DFT results

Mg2GaPN4 (Pmn21) was studied in r2SCAN+rVV10, where its mean atomic volume equals 11 Å^3/atom.
The (111) surface of Fe5Ni3 (P4/mmm) was studied in r2SCAN, where its γ_surf equals 2.5 J/m².
Ba24AgMo7O48 (P-1, No. 2) was studied in r2SCAN, where its ΔHf equals -2.7 eV/atom.
KSbSe2 (P-1) was studied in r2SCAN+rVV10, where its D_calc equals 4.38 g/cc, its energy relative to competing phases equals -19 meV atom⁻¹ and its cohesive energy per atom equals 3.09 eV/atom.
Within r2SCAN, the (21-31) surface plane of Hf6InN (R-3, No. 148) is found to have a γ_surf of 1.9 J/m².
Within r2SCAN, wurtzite-derived Zn3WN4 is found to have a D_calc of 7.43 g/cc, an energy relative to competing phases of -188 meV atom⁻¹ and a cohesive energy per atom of 4.36 eV/atom.
Within r2SCAN, LuTa3O9 (P21/m) is found to have a compression modulus of 218 GPa.
Within r2SCAN+rVV10, CuHg2InS4 (Pmn21) is found to have a net magnetic moment μ of 0.0 Bohr magnetons per atom.
Within r2SCAN+rVV10, Pb31RuSe32 (Fmm2, No. 42) is found to have a ΔHf of -0.6 eV/atom.
Within r2SCAN+rVV10, the (110) surface plane of ScIn2 (Cmmm, No. 65) is found to have an electron work function of 4.3 eV.
Within r2SCAN, LaMgAl4 (P6/mmm, No. 191) is found to have a D_calc of 3.52 g/cc, an energy relative to competing phases of 2 meV atom⁻¹, a cohesive energy per atom of 3.66 eV/atom and a DOS at the Fermi level of 0.39 per eV per atom.
magnesium orthovanadate (Cmce, No. 64) was studied in r2SCAN+rVV10, Reuss's bound at 300 K, where its BR (300 K, r2SCAN) equals 118.0 GPa.